Simulation summary

Formula	Symmetry	Functional	L* value	Redness (a*)	CIE b*	Chroma (C*ab)
Ca6Sn2NSe	Fm-3m	r2SCAN+rVV10	68	-5	4	6
CaLaZn4	Immm	r2SCAN meta-GGA	83	3	4	5
MoFeRh2	I4/mmm, #139	r2SCAN meta-GGA	83	1	-2	2
Hf2NiSi	P21/m	r2SCAN meta-GGA	73	5	6	8